First-principles data

1. clean silicon (001) 2×1 surface under an equibiaxial in-plane strain of −3.0%, neutral Bi atom on Si's site, 2.22 nm² surface cell: rev-vdW-DF2//r²SCAN+rVV10 (remark: r2SCAN+rVV10 missed its lab check; may include the trapping of the dopant's carrier) E_seg, 9th → 1st (outermost) layer (negative if favorable) -2.33 eV, E(layer 2) − E(layer 9) -0.73 eV, E_seg, 9th → 3rd layer, between dimer rows (negative if favorable) -0.38 eV, segregation energy from layer 9 to layer 3 (beneath a dimer row), negative if favorable -0.29 eV, ΔE_seg (L9 → L4, trough site between dimer rows), <0 favourable -0.32 eV, segregation energy to the 4th atomic layer from the 9th, under a dimer row (negative = energetically favored) -0.14 eV
2. clean silicon (001) 2×1 surface under an equibiaxial in-plane strain of −3.0%, neutral S atom on Si's site, 2.22 nm² surface cell: rev-vdW-DF2//r²SCAN+rVV10 (remark: r2SCAN+rVV10 missed its lab check; may include the trapping of the dopant's carrier) E_seg, 9th → 1st (outermost) layer (negative if favorable) -2.89 eV, E(layer 2) − E(layer 9) -1.07 eV, E_seg, 9th → 3rd layer, between dimer rows (negative if favorable) -0.10 eV, ΔE_seg (L9 → L4, trough site between dimer rows), <0 favourable -0.23 eV